Calculated properties

Task: estimate the HSE06-D3(BJ)//r2SCAN+rVV10 result for the reaction Al(OH)3* → Al vacancy + Al(OH)3(g) at a top Al atom (originally bonded to 3 O and 3 F) on fluorinated α-Al2O3(0001), with 15.3 F per nm² (1.37 nm² cell) (remark: not checked against measurements).
Answer: etch product desorption energy 5.26 eV

Q: What does HSE06-D3(BJ)//r2SCAN+rVV10 give for the reaction La(OCH3)3* → La vacancy + La(OCH3)3(g) at a top La atom (originally bonded to 9 F) on (0001) surface of LaF3 (surface unit cell of 1.33 nm²) (remark: not checked against measurements)?
A: The etch product desorption energy is 6.21 eV.

Task: estimate the r2SCAN+rVV10 result for the reaction ZnCl2* → Zn vacancy + ZnCl2(g) at a top Zn atom (originally bonded to 4 F and 1 O) on fluorinated wurtzite ZnO(10-10), with 11.9 F per nm² (1.34 nm² cell) (remark: not checked against measurements; a state may be metastable; the surface is metastable, as it has a lower form).
Answer: etch product desorption energy 2.46 eV

Q: What does r2SCAN+rVV10 give for the reaction Hf(PMe3)2* + 4 F* → HfF4(PMe3)2(g) at the added Hf atom (originally bonded to 6 F) on (100) surface of HfF4 with one extra HfF4 unit (surface unit cell of 1.52 nm²) (remark: not checked against measurements; a state may be metastable)?
A: The etch product desorption energy is 3.13 eV.

Q: What does RPBE//r2SCAN+rVV10 give for the reaction Ni(CO)2* + 2 Cl* → Ni vacancy + NiCl2(CO)2(g) at a top Ni atom (originally bonded to 5 Cl) on (10-14) surface of NiCl2 (surface unit cell of 1.44 nm²) (remark: not checked against measurements)?
A: The etch product desorption energy is -0.40 eV.

Task: estimate the RPBE//r2SCAN+rVV10 result for the reaction Hf(CH3CN)2* + 4 Cl* → Hf vacancy + HfCl4(CH3CN)2(g) at a top Hf atom (originally bonded to 4 O and 3 Cl) on chlorinated monoclinic HfO2(-111), with 9.2 Cl per nm² (1.31 nm² cell) (remark: not checked against measurements; a state may be metastable; includes the strain of a crowded layer; may include a rearrangement of the surface).
Answer: etch product desorption energy 0.28 eV

Task: estimate the RPBE//r2SCAN+rVV10 result for the reaction Hf(NH3)2* + 4 F* → Hf vacancy + HfF4(NH3)2(g) at a top Hf atom (originally bonded to already come out onto the surface, 6.3 Å from its site, and has 6 F) on fluorinated monoclinic HfO2(-111), with 18.3 F per nm² (in a rebuilt form of the surface, 1.31 nm² cell) (remark: not checked against measurements; the surface has many rebuilt forms, and lower ones may exist; the surface is metastable, as it has a lower form).
Answer: etch product desorption energy 1.00 eV

Q: What does rev-vdW-DF2//r2SCAN+rVV10 give for the reaction Y(TMEDA)* + 3 F* → Y vacancy + YF3(TMEDA)(g) (TMEDA = tetramethylethylenediamine) at a top Y atom (originally bonded to 8 F) on (010) surface of YF3 (surface unit cell of 1.66 nm²) (remark: not checked against measurements)?
A: The etch product desorption energy is 4.54 eV.

Task: estimate the HSE06-D3(BJ)//r2SCAN+rVV10 result for the reaction Al(C2H5)2* + F* → Al vacancy + AlF(C2H5)2(g) at a top Al atom (originally bonded to 5 F) on AlF3 in the amorphous phase (surface unit cell of 1.39 nm²) (remark: not checked against measurements; a state may be metastable; one site of one small amorphous model).
Answer: etch product desorption energy 2.94 eV

Q: What does r2SCAN+rVV10 give for the reaction HfBr* + 3 F* → HfF3Br(g) at the added Hf atom (originally bonded to 6 F) on (100) surface of HfF4 with one extra HfF4 unit (surface unit cell of 1.52 nm²) (remark: not checked against measurements)?
A: The etch product desorption energy is 2.03 eV.

Q: What does RPBE//r2SCAN+rVV10 give for the reaction Zr(py)* + 4 F* → Zr vacancy + ZrF4(py)(g) (py = pyridine) at a top Zr atom (originally bonded to already come out onto the surface, 6.4 Å from its site, and has 6 F) on fluorinated (-111) surface of monoclinic ZrO2 with 18.0 F atoms per nm² (on a reconstructed surface, cell area 1.33 nm²) (remark: not checked against measurements; includes a rearrangement of the surface; the surface has many rebuilt forms, and lower ones may exist; the surface is metastable, as it has a lower form)?
A: The etch product desorption energy is 0.47 eV.

Q: What does RPBE//r2SCAN+rVV10 give for the reaction ZrBr2* + 2 F* → Zr vacancy + ZrF2Br2(g) at a top Zr atom (originally bonded to 6 F) on beta-ZrF4 (-111) (surface unit cell of 1.80 nm²) (remark: not checked against measurements; a state may be metastable)?
A: The etch product desorption energy is -0.24 eV.

Q: What does r2SCAN+rVV10 give for the reaction Mg(CO)2* + 2 Cl* → Mg vacancy + MgCl2(CO)2(g) at a top Mg atom (originally bonded to 5 Cl) on (10-14) surface of MgCl2 (surface unit cell of 1.56 nm²) (remark: not checked against measurements; a state may be metastable)?
A: The etch product desorption energy is 2.56 eV.

Q: What does rev-vdW-DF2//r2SCAN+rVV10 give for the reaction Mo(CO)5* → Mo(CO)5(g) at the added Mo atom (originally bonded to 4 Mo) on Mo(110) + adatom (surface unit cell of 1.75 nm²) (remark: not checked against measurements; a ligand lies nearer to the terrace than to the adatom; a state may be metastable)?
A: The etch product desorption energy is 6.54 eV.

Q: What does ωB97M-V//r2SCAN+rVV10 give for the reaction Ga(HCOO)* + 2 F* → Ga vacancy + GaF2(HCOO)(g) at a top Ga atom (originally bonded to 3 F and 2 O) on fluorinated beta-Ga2O3(010), 11.6 F/nm² (surface unit cell of 1.37 nm²) (remark: not checked against measurements; the surface is metastable, as it has a lower form)?
A: The etch product desorption energy is 5.53 eV.

Task: estimate the r2SCAN+rVV10 result for the reaction La(py)* + 3 Cl* → La vacancy + LaCl3(py)(g) (py = pyridine) at a top La atom (originally bonded to 8 Cl) on (10-10) surface of LaCl3 (surface unit cell of 1.96 nm²) (remark: not checked against measurements).
Answer: etch product desorption energy 4.84 eV

Task: estimate the rev-vdW-DF2//r2SCAN+rVV10 result for the reaction Zn* + 2 F* → ZnF2(g) at the added Zn atom (originally bonded to 5 F) on (110) surface of ZnF2 with one extra ZnF2 unit (surface unit cell of 1.65 nm²) (remark: not checked against measurements).
Answer: etch product desorption energy 1.79 eV

Task: estimate the r2SCAN+rVV10 result for the reaction AlI2* + F* → Al vacancy + AlFI2(g) at a top Al atom (originally bonded to 4 F and 2 O) on AlOF in the amorphous phase (on a reconstructed surface, cell area 1.39 nm²) (remark: not checked against measurements; a state may be metastable; one site of one small amorphous model).
Answer: etch product desorption energy 5.12 eV

Task: estimate the r2SCAN+rVV10 result for the reaction In(CH3)3* → In vacancy + In(CH3)3(g) at a top In atom (originally bonded to 6 F) on (01-12) surface of InF3 (surface unit cell of 1.17 nm²) (remark: not checked against measurements; a state may be metastable).
Answer: etch product desorption energy 1.96 eV

Task: estimate the ωB97M-V//r2SCAN+rVV10 result for the reaction Zn(C2H5)* + Cl* → Zn vacancy + ZnCl(C2H5)(g) at a top Zn atom (originally bonded to 4 Cl) on δ-ZnCl2(100) (1.82 nm² cell) (remark: not checked against measurements).
Answer: etch product desorption energy 1.76 eV

Task: estimate the r2SCAN+rVV10 result for the reaction Sc(HCOO)2* + F* → Sc vacancy + ScF(HCOO)2(g) at a top Sc atom (originally bonded to 5 F) on fivefold-coordinated site on ScF3(100) (surface unit cell of 1.62 nm²) (remark: not checked against measurements; a state may be metastable; the vacancy's form may be peculiar to r2SCAN+rVV10).
Answer: etch product desorption energy 5.85 eV

Task: estimate the RPBE//r2SCAN+rVV10 result for the reaction Cu(acac)* + Cl* → Cu vacancy + CuCl(acac)(g) at a top Cu atom (originally bonded to 4 Cl) on (001) surface of CuCl2 (surface unit cell of 1.67 nm²) (remark: not checked against measurements; a lower magnetic state may exist; its electronic state is in doubt).
Answer: etch product desorption energy -0.07 eV

Task: estimate the HSE06-D3(BJ)//r2SCAN+rVV10 result for the reaction Ag(CH3)* → Ag vacancy + Ag(CH3)(g) at a top Ag atom (originally bonded to 4 Cl) on AgCl(100) (1.81 nm² cell) (remark: not checked against measurements; includes a rearrangement of the surface; the whole slab distorted, so it may not be the real surface).
Answer: etch product desorption energy 2.29 eV

Q: What does HSE06-D3(BJ)//r2SCAN+rVV10 give for the reaction Mn(acac)2* → Mn vacancy + Mn(acac)2(g) at a top Mn atom (originally bonded to 5 Cl) on (10-14) surface of MnCl2 (surface unit cell of 1.58 nm²) (remark: not checked against measurements)?
A: The etch product desorption energy is 2.48 eV.